Sc5SbTe5 (P-1), neutral tellurium antisite on the scandium site (TeSc) (site 2 of 3), calculated in a cell of 33 atoms | PBEsol | electronic density of states near the Fermi level (within about 0.4 eV): 0.328 states/eV per atom
Ge5Si (C2), gallium-for-germanium substitution (GaGe) (site 4 of 6), 1 in every 40 substituted | r2SCAN+rVV10 | calculated maximum bandgap in the neighbourhood of the Fermi energy: 0.796 eV | calculated highest occupied to lowest unoccupied eigenvalue gap: 0.000 eV
Zn2La3Sr (P4/mmm), (101) surface, 14.5 Å thick | PBEsol | specific surface energy: 0.86 J m-2
AgCo (P3m1), copper-for-silver substitution (CuAg) (site 1 of 2), 1 in every 18 substituted | r2SCAN | electronic density of states near the Fermi level (within about 0.4 eV): 0.617 states/eV per atom | spin polarization near EF: -59.32 % | total magnetic moment per cell: 33.48 μ_B | maximum local spin moment: 2.054 μ_B
Al2GaInB2As6 (Pm) | HSE06 | average distance between In and its 4 nearest neighbours: 2.544 Å | average distance between Ga and its 4 nearest neighbours: 2.410 Å
CsBr3 (Pnma), (001) surface, 14.3 Å thick | WC | valence band maximum below the vacuum level: 6.47 eV
CuSrGe (P213), (001) surface, 9.7 Å thick | PBEsol | average nearest-neighbour interatomic distance: 2.568 Å | film thickness (nucleus to nucleus): 8.189 Å | shortest interatomic distance d_min: 2.273 Å
6R-TaSe2, antimony-for-selenium substitution (SbSe) (site 2 of 4), 1 in every 16 substituted | r2SCAN+rVV10 | substitution energy: 2.29 eV
RhCrHf2 (P4/mmm), (110) surface, 4.5 Å thick | HSE06 (remark: doubtful: it includes the strain energy of another functional's geometry) | specific surface energy: 1.64 J m-2
ordered GaAs0.75Sb0.25 (Pmm2), neutral arsenic-site vacancy (VAs) (site 1 of 2), 32-site supercell, all Δμ = 0 relative to the elemental phases | r2SCAN | E_form: 3.68 eV
SrCrMn2F8 (Cmmm), (010) surface, 11.1 Å film | HSE06 (remark: not the ground state) | calculated energy band gap: 3.12 eV
Ta3AsP2 (P-6m2), bismuth-for-phosphorus substitution (BiP), 1 in every 8 substituted | r2SCAN | electronic density of states near the Fermi level (within about 0.4 eV): 0.194 states/eV per atom
Ni2Sc3Mg (P4/mmm) | PBEsol | calculated energy band gap: 0.00 eV
Sc7Si2Te2 (Imm2) | r2SCAN+D3(BJ)-ATM+SOC | electronic density of states near the Fermi level (within about 0.4 eV): 0.888 states/eV per atom
AlTa2 (I41/amd), neutral interstitial nitrogen atom (N_i), 24-atom supercell, Al-rich conditions | SevenNet-l3i5 (machine-learned potential) | E_form: -2.53 eV
Ga10NiCoSc2 (P4/mmm), neutral gallium antisite on the scandium site (GaSc), 28-site supercell, all Δμ = 0 relative to the elemental phases | HSE06 (remark: doubtful: it includes the strain energy of another functional's geometry) | E_form: 3.38 eV
AlGa5NP5 (Pm), neutral phosphorus antisite on the gallium site (PGa) (site 4 of 5), calculated in a cell of 24 atoms | HSE06 | calculated maximum bandgap in the neighbourhood of the Fermi energy: 0.470 eV
TaHf4N4 (I4/m), (101) surface, 11.4 Å thick | N12 (remark: doubtful: it includes the strain energy of another functional's geometry) | specific surface energy: 2.62 J m-2
VTi4Ge3 (C2/c) | r2SCAN | electronic density of states near the Fermi level (within about 0.4 eV): 0.772 states/eV per atom
IrK2Br6 (C2/m), (001) surface, 17.8 Å thick | PBEsol | calculated energy band gap: 0.00 eV
BaPt2Sb2 (C2/m), (110) surface, 14.3 Å film | r2SCAN | specific surface energy: 0.60 J m-2
Ga4SiGeSe2 (I-4) | r2SCAN+D3(BJ) | formation energy: -0.32 eV/atom
Ga2NP (Pmc21), (110) surface, 12.1 Å thick | HISS | CBM depth below vacuum: 3.58 eV
BaNiRuGe2 (I-4m2) | HISS | electronic density of states near the Fermi level (within about 0.4 eV): 0.227 states/eV per atom